The band of the O-H stretch of OH bonded to Si (one mode per cell) at the reacting site before the step O-H* + O-Hf(OH)3* → (O)2Hf(OH)2* + H2O (earlier: HfCl4 binds at O-H and loses Cl as HCl, then H2O replaces the grafted group's Cl with OH, releasing HCl (three times)) on amorphous SiO2 with a surface OH density of 4.1 nm⁻² (simulation cell of 1.5 nm²) was studied in r²SCAN+rVV10 (remark: one small patch, and a learned potential made the glass), where its mean internuclear distance r of the bonds taking part in the stretch equals 0.961 Å and its interatomic force constant along the bond axis, from the Cartesian Hessian equals 50.4 eV/Å².